First-principles data

compound  space group  case  theory  result
tetragonal LaAgSi  I4_1md, #109  +2.4% biaxial strain in (001), no Poisson relaxation  HSE06  density of states within about 0.2 eV of the Fermi level 0.554 states/eV per atom; energy relative to the unstrained cell 14.46 meV/atom; mean in-plane stress, positive in tension 3.778 GPa
tetragonal LaCuZnGa2  I-4m2, #119  -  PBEsol+SOC  density of states within about 0.2 eV of the Fermi level 0.407 states/eV per atom
cubic Zr3As  Pm-3n, #223  -  GGA-PBEsol  density of states within about 0.2 eV of the Fermi level 1.291 states/eV per atom; shear modulus (Hill average) 38.95 GPa; Young's modulus (Hill average) 105.0 GPa; elastic constant C11 217.3 GPa; elastic constant C12 63.67 GPa; elastic constant C44 23.81 GPa
NbIrZn  P-62m  -  HSE06  density of states within about 0.2 eV of the Fermi level 0.619 states/eV per atom
cubic Y2ZnIn  Fm-3m, #225  biaxially strained by +1.5% in the (110) plane  LDA  density of states within about 0.2 eV of the Fermi level 0.780 states/eV per atom; mean Fermi velocity 3.081 10⁵ m/s; energy relative to the unstrained cell 4.652 meV/atom; mean in-plane stress, positive in tension 2.076 GPa
cubic Co3Ni  Pm-3m, #221  under 1.5 GPa  LDA  density of states within about 0.2 eV of the Fermi level 1.074 states/eV per atom; mean Fermi velocity 2.882 10⁵ m/s; spin polarisation near the Fermi level -67.34 %; largest spin moment on one atom 1.593 μB
tetragonal CsRbZn2Bi2  P4mm, #99  -  r²SCAN  density of states within about 0.2 eV of the Fermi level 0.138 states/eV per atom
BaInSi2Ge  Imm2  -  GGA-PBEsol  density of states within about 0.2 eV of the Fermi level 0.407 states/eV per atom; Drude plasma energy (mean over directions) 4.454 eV; resistivity times mean free path, ρλ (mean over directions) 17.73 10⁻¹⁶ Ω m²
cubic Ni7Ge  Fm-3m, #225  -  optB88-vdW  density of states within about 0.2 eV of the Fermi level 1.319 states/eV per atom; spin polarisation near the Fermi level -61.33 %; largest spin moment on one atom 0.502 μB
tetragonal NbRuMo2  P4/mmm, #123  -  r²SCAN+rVV10  density of states within about 0.2 eV of the Fermi level 1.000 states/eV per atom; mean Fermi velocity 3.913 10⁵ m/s
W6IrNi  Pm-3  -  r²SCAN  density of states within about 0.2 eV of the Fermi level 1.131 states/eV per atom
Rh3Al  I4/mmm  -  GGA-PBEsol  density of states within about 0.2 eV of the Fermi level 0.849 states/eV per atom; mean Fermi velocity 2.235 10⁵ m/s; Drude plasma energy (mean over directions) 3.210 eV; Drude plasma energy (in the basal plane) 3.261 eV; Drude plasma energy (along c) 3.105 eV; resistivity times mean free path, ρλ (mean over directions) 15.35 10⁻¹⁶ Ω m²
MgLaCu2Zn2  P-3m1  -  rev-vdW-DF2  density of states within about 0.2 eV of the Fermi level 0.700 states/eV per atom
cubic YZrF6  Fm-3m, #225  +1% strain applied along the [110] axis  r²SCAN  density of states within about 0.2 eV of the Fermi level 0.979 states/eV per atom; energy relative to the unstrained cell -0.078 meV/atom; uniaxial stress, positive in tension -0.087 GPa
hexagonal Sr2NiAuP2  P-6m2, #187  -  r²SCAN  density of states within about 0.2 eV of the Fermi level 0.386 states/eV per atom
tetragonal BaCd2AuZn  I4mm, #107  using the BaMg2AuZn cell parameters  MS-B86bl  density of states within about 0.2 eV of the Fermi level 0.594 states/eV per atom